First-principles data

PBEsol0 predicts that a neutral Sb vacancy in Al4SbAs3 (P-43m) (32-atom cell) has a calculated HOMO-LUMO energy gap ΔE<sub>HL</sub> of 0.000 eV.

DFT (PBE) predicts that substitutional iron on the nickel site (Fe<sub>Ni</sub>) in LaNiBN (P4/nmm, no. 129) (site fraction 1/8) has a N(E) within ~0.4 eV of E<sub>F</sub> of 0.389 states/eV per atom.

DFT (PBEsol) predicts that a nanosheet of W<sub>2</sub>Mo<sub>2</sub>Se<sub>6</sub>TeS has an enthalpy of mixing from the two-dimensional end members WMoSe<sub>3</sub>Te and WMoSe<sub>3</sub>S of the same structure type of -2.821 meV per atom.

DFT (LDA) predicts that a (010) slab of TaVH (Fdd2, no. 43) (6.8 Å thick) has a vacuum work function of 4.42 eV.

CHGNet 0.3.0+D3(BJ) (machine-learned potential) predicts that a nanosheet of CdCl<sub>2</sub> (R-3m, no. 166) (3-layer slab) has an energy of cleavage of 0.16 J/m^2.

DFT (PBE) predicts that PtPdGeSi (Pmc2<sub>1</sub>, no. 26) has an a of 3.632 Å, a lattice parameter b of 6.162 Å, a c lattice constant of 5.730 Å, a density of 10.42 g/cm^3, an average distance from each atom to its closest neighbor of 2.457 Å and a shortest nearest-neighbor distance of 2.402 Å.

DFT (PBEsol) predicts that a neutral N vacancy in MoN (P63/mmc) (32-atom cell, N-rich) has a defect formation energy of 1.77 eV.

DFT (PBEsol) gives the (100) surface of C54 TiSi2 (Fddd) (3.6 Å film) (remark: doubtful: it includes the strain energy of another functional's geometry) a γ<sub>surf</sub> of 2.17 J/m^2.

DFT (LDA) gives a (010) slab of SiO<sub>2</sub> (Cc, no. 9) (4.4 Å thick) (remark: doubtful: it includes the strain energy of another functional's geometry) a γ<sub>surf</sub> of 0.75 J/m^2. Measurements on SiO2 (phase not stated) find a mean surface energy of 0.287 J/m².

DFT (PBE) gives a (11-20) slab of ordered Ga<sub>0.5</sub>Al<sub>0.5</sub>N (P3m1, no. 156) (6.3 Å thick) an electron affinity of 3.54 eV.

PET-OMAD-S (machine-learned potential) predicts that InGa3As3Sb (Cm) has a VRH shear modulus G of 30.12 GPa and a Young's modulus (Voigt–Reuss–Hill average) of 76.46 GPa.

PET-OMat-S (machine-learned potential) predicts that WP<sub>2</sub> (Cmc2<sub>1</sub>, no. 36) has an E<sub>f</sub> of -0.37 eV per atom.

vdW-DF2 predicts that NiSi2 (Fm-3m) has a N(E) within ~0.2 eV of E<sub>F</sub> of 0.280 states/eV per atom and a mean Fermi velocity ⟨v<sub>F</sub>⟩ of 7.060 10⁵ m/s.

PBE+D3(BJ) predicts that AlGa<sub>3</sub>P<sub>2</sub>As<sub>2</sub> (Cm, no. 8) has a calculated E<sub>gap</sub> of 1.24 eV.

DFT (r2SCAN) gives ordered Si<sub>0.5</sub>Ge<sub>0.5</sub> (C2/m, no. 12) (remark: doubtful: it includes the strain energy of another functional's geometry) an E<sub>f</sub> of 0.01 eV per atom.

PET-OMAD-S (machine-learned potential) predicts that ordered Sb<sub>2</sub>Se<sub>1.5</sub>Te<sub>1.5</sub> (C2/m, no. 12) has an E<sub>f</sub> of -0.18 eV per atom.

DFT (PBE) predicts that Au<sub>2</sub>Ag<sub>7</sub>In<sub>2</sub>Sn (Amm2, no. 38) has a volume per atom of 19.9 Å^3/atom.

PET-MAD-S 1.6 (machine-learned potential) predicts that substitutional selenium on the antimony site (Se<sub>Sb</sub>) in ordered In<sub>0.5</sub>Al<sub>0.5</sub>Sb (P-4m2, no. 115) (site fraction 1/16) has a substitution energy of -0.57 eV.

DFT (r2SCAN) gives substitutional hafnium on the yttrium site (Hf<sub>Y</sub>) in YInGa<sub>2</sub>N<sub>4</sub> (I-4, no. 82) (site fraction 1/4) a calculated widest band gap in the vicinity of the Fermi level of 1.671 eV and a calculated HOMO-LUMO energy gap ΔE<sub>HL</sub> of 0.000 eV.

DFT (PBEsol) gives a (001) slab of gamma-SnF<sub>2</sub> (P4<sub>1</sub>2<sub>1</sub>2, no. 92) (8.2 Å thick) a γ<sub>surf</sub> of 0.08 J/m^2.

DFT (LDA) predicts that CsTlSnCl<sub>6</sub> (F-43m, no. 216) (remark: doubtful) has a m<sub>h</sub>* (harmonic average over directions) of 1.706 m0.

rev-vdW-DF2 predicts that a sheet of BN (P-6m2) (4 layers) has a m<sub>h</sub>* (harmonic average over directions) of 0.925 m0.

DFT (r2SCAN) gives a (110) slab of rock-salt PbTe (Fm-3m, no. 225) (4.6 Å thick) (remark: doubtful: it includes the strain energy of another functional's geometry) a γ<sub>surf</sub> of 0.23 J/m^2.

DFT (r2SCAN) predicts that a neutral missing zirconium atom (v<sub>Zr</sub>) in ferroelectric orthorhombic ZrO<sub>2</sub> (24-atom host supercell) has a calculated widest band gap in the vicinity of the Fermi level of 3.018 eV and a calculated HOMO-LUMO energy gap ΔE<sub>HL</sub> of 0.000 eV. In the lab, undoped ZrO2 (phase not stated) shows a band gap of 5.8 eV.

DFT (PBE) predicts that Pb substituting for Al (site 3 of 3) in GaAlAs2 (P3m1) (1 in 12) (remark: doubtful: it includes the strain energy of another functional's geometry) has a substitution energy of 2.01 eV.

DFT (PBE) gives a (11-20) slab of Ga<sub>3</sub>PAsSb (P3m1, no. 156) (6.1 Å thick) (remark: doubtful: it includes the strain energy of another functional's geometry) a γ<sub>surf</sub> of 0.51 J/m^2.

revPBE+D3(BJ) predicts that AlB2N3 (P3m1) has a calculated E<sub>gap</sub> of 3.03 eV.

DFT (PBEsol) gives the (11-20) surface of RhCo (P-6m2) (7.8 Å film) a magnetic moment per atom of 1.26 Bohr magnetons per atom.

r2SCAN+rVV10 gives a sheet of H2NiO2 (P-3m1) (3 layers) a m<sub>h</sub>* (harmonic average over directions) of 1.117 m0 and a maximum local spin moment of 1.689 μ_B.

DFT (PBE) predicts that TiGeSi (P2/c) has an a of 6.075 Å, a lattice parameter b of 4.935 Å, a c lattice constant of 6.071 Å, a density of 5.424 g/cm^3, an average distance from each atom to its closest neighbor of 2.569 Å and a cell angle beta (conventional cell) of 91.54 °.

DFT (r2SCAN) gives Sn substituting for Ga (site 2 of 4) in Ga4AlAs5 (Cm) (1 in 12) a calculated widest band gap in the vicinity of the Fermi level of 0.846 eV and a calculated HOMO-LUMO energy gap ΔE<sub>HL</sub> of 0.000 eV. Experimentally, Al0.2Ga0.8As (alloy, F-43m) has a band gap of 1.76 eV (film, low temperature, -400 mV bias, photocurrent onset).

DFT (PBEsol) predicts that a (11-20) slab of PbSiGe<sub>2</sub> (R3m, no. 160) (4.2 Å thick) has a calculated E<sub>gap</sub> of 0.29 eV.